- Al1 Ba2 P1 Pt6 (space group R3̄m): MACE-MPA-0 (machine-learned potential) volume 22 Å³/atom